orthorhombic Mn2B(010) surface | r²SCAN | surface energy 2.59 J/m^2
rhombohedral Lu2FeAl3(11-23) surface (space group R-3m) | r²SCAN | surface energy 1.52 J/m^2
tetragonal AgAlGeSe4(121) surface (space group I-4) | r²SCAN (remark: may be polar) | surface energy 0.52 J/m^2
Zr2IrAl3 (space group R-3m), (10-14) surface | r²SCAN | surface energy 2.08 J/m^2
tetragonal DyPd15Sn4(115) surface (space group P4/mmm) | r²SCAN | surface energy 1.32 J/m^2
hexagonal PbTe(10-12) surface (space group P63/mmc) | r2SCAN+rVV10 (remark: perhaps lowered by a distortion) | surface energy 0.36 J/m^2
orthorhombic SrEr2S4(001) surface (space group Pnma) | r²SCAN | surface energy 0.71 J/m^2
tetragonal TiRh8(110) surface (space group I4/mmm) | r²SCAN | surface energy 2.41 J/m^2
monoclinic SrAg3Sb2(001) surface (space group C2/m) | r²SCAN | surface energy 0.49 J/m^2
trigonal Fe2Co3Al(11-20) surface (space group P-3m1) | r²SCAN | surface energy 2.65 J/m^2
Y3Au4Zn2 (space group Amm2), (100) surface | r²SCAN | surface energy 1.23 J/m^2
SrPd4Si (space group P6/mmm), (11-22) surface | r²SCAN | surface energy 1.22 J/m^2
orthorhombic Li4SnSe4(011) surface (space group Pnma) | r2SCAN+rVV10 | surface energy 0.39 J/m^2
monoclinic Ti2Si2O7(20-1) surface (space group C2/m) | r²SCAN | surface energy 1.10 J/m^2
tetragonal Li2Sr3Sc2O5S2(001) surface (space group I4/mmm) | r²SCAN | surface energy 1.03 J/m^2
LaCrTeO6 (space group P-31c), (10-13) surface | r²SCAN (remark: may be polar) | surface energy 1.17 J/m^2